crystal & system & method & remark & thermochemical reaction threshold ΔE(0 K) [eV] \\
\hline
process YO(g) + e⁻ → Y(g) + O⁺(g) + 2e⁻ & - & r²SCAN-D4//ωB97X-D3(BJ) & not checked against measurements; an atom's spin-orbit lowering may be too small & 21.06 \\
gas-phase dissociative electron attachment e⁻ + Mg(OH)(OMe) → Mg(OH)⁻ + OCH3 & - & B2GP-PLYP-D3(BJ)//ωB97X-D3(BJ) & not checked against measurements & 3.00 \\
H⁺ fragment ion production via e⁻ + SiHClBr → SiClBr + H⁺ + 2e⁻ in the gas phase & - & PBE0-D3(BJ)//ωB97X-D3(BJ) & not checked against measurements & 15.71 \\
dissociative electron attachment to gas-phase RhHCl yielding Cl⁻ and RhH & - & B2GP-PLYP-D3(BJ)//ωB97X-D3(BJ) & not checked against measurements & -0.35 \\
gas-phase dissociative ionization e⁻ + NEtMe2 → CH3N(CH2)CH2CH3 + H⁺ + 2 e⁻ & parent molecule: ethyldimethylamine & r²SCAN-D4//ωB97X-D3(BJ) & - & 17.30 \\
gas-phase dissociative electron attachment e⁻ + InF3(OMe2) → InF3⁻ + Me2O & - & PBE0-D3(BJ)//ωB97X-D3(BJ) & not checked against measurements & -1.38 \\
gas-phase ion-pair formation e⁻ + In(MeCp)Me2 → InMe2⁺ + MeCp⁻ + e⁻ & - & ωB97M-V//ωB97X-D3(BJ) & not checked against measurements & 6.72 \\
the gas-phase dissociative electron attachment e⁻ + ReO2F2 → ReOF2 + O⁻ & - & PBE0-D3(BJ)//ωB97X-D3(BJ) & not checked against measurements & 4.27 \\
dissociative electron attachment to gas-phase NbF$_{2}$ yielding F⁻ and NbF & - & CCSD(T)//ωB97X-D3(BJ) & not checked against measurements & 3.37 \\
gas-phase ion-pair dissociation e⁻ + WH$_{2}$F → WHF⁺ + H⁻ + e⁻ & - & CCSD(T)//ωB97X-D3(BJ) & not checked against measurements & 10.59 \\
gas-phase ion-pair dissociation e⁻ + AsFCl$_{2}$ → AsFCl⁺ + Cl⁻ + e⁻ & - & CCSD(T)//ωB97X-D3(BJ) & not checked against measurements & 8.55 \\
gas-phase dissociative electron attachment e⁻ + ScCl2(SMe) → ScCl2⁻ + SMe & - & r²SCAN-D4//ωB97X-D3(BJ) & not checked against measurements & 2.32 \\